First-principles data

Sc₂TaAsO₈ (Cmmm) by HISS => bulk modulus 225 GPa
SrIr₅ (P6/mmm) by BEEF-vdW => bulk modulus 188 GPa
Sn₃Ge₂Si (Imm2) by GFN1-xTB (tight binding) => bulk modulus 68 GPa
TaAu (P4/nmm) by PBEsol => bulk modulus 201 GPa
Y₃GaN (Pm3̄m) by MACE-MPA-0 (machine-learned potential) => bulk modulus 89 GPa
Ir₂Rh₃Al₅ (P4/mmm) by PBEsol => bulk modulus 226 GPa
Ni₃In₂Sb (P6/mmm) by PBEsol => bulk modulus 123 GPa
BaAuGe3 (I4mm) by PBEsol => bulk modulus 73 GPa
Nb₃Mn (Cmmm) by PBEsol => bulk modulus 198 GPa
Li₂HgBr₂I₂ (P1) by PET-OMat-S (machine-learned potential) => bulk modulus 11 GPa
Ta₂Nb (P4/nmm) by PBEsol => bulk modulus 199 GPa
HfTiNi3W (R3m) by PET-OMat-S (machine-learned potential) => bulk modulus 168 GPa
VCu₇ (Fm3̄m) by PET-OMat-S (machine-learned potential) => bulk modulus 128 GPa
BiAlPAs (Cc) by HSE06 => bulk modulus 50 GPa
KGaSe₂ (I4/mcm) by PET-MAD-S 1.6 (machine-learned potential) => bulk modulus 26 GPa
Mg₃Rh₂Cu (P4/mmm) by vdW-DF2 => bulk modulus 84 GPa
SrCo₂CuO₄ (P4/mmm) by SevenNet-l3i5 (machine-learned potential) => bulk modulus 73 GPa
WMoRh2 (Cmmm) by PBEsol => bulk modulus 310 GPa
Mg₃AlB₈ (P6/mmm) by PET-OMAD-S (machine-learned potential) => bulk modulus 157 GPa
Hg₃STeSe (P2₁) by PBEsol => bulk modulus 50 GPa
Lu₂Mn₃Fe (R3̄m) by SevenNet-0 (machine-learned potential) => bulk modulus 101 GPa
SrCu₂Sn (R3̄m) by PBEsol => bulk modulus 55 GPa
LiIn₅ (P4/mmm) by r2SCAN => bulk modulus 39 GPa
CuAg₂C₃N₃Se₂S (Cm) by PBEsol => bulk modulus 36 GPa
Sc7GaN8 (I4/mmm) by PBEsol => bulk modulus 211 GPa
WMoRu (P4/nmm) by PBEsol => bulk modulus 282 GPa
GaAsO3 (R3m) by PBEsol => bulk modulus 94 GPa
Zr₄Pt₄PbGeSn₂ (Cm) by PBEsol => bulk modulus 147 GPa
Al₃N₂P (P3m1) by PET-OMAD-S (machine-learned potential) => bulk modulus 135 GPa
Sc₂ZrAlC (P4/mmm) by MACE-MPA-0 (machine-learned potential) => bulk modulus 105 GPa
HfNb₃C₂N₂ (Pmmm) by PBEsol => bulk modulus 299 GPa
Zr₂AgAl₃ (R3̄m) by EAM (force field) => bulk modulus 113 GPa